First-principles data

Formula  Symmetry  Method  Range-separation parameter [Å⁻¹]
CdHfN2  P3m1  a fit to the RPA's screening (on r²SCAN's bands)  1.43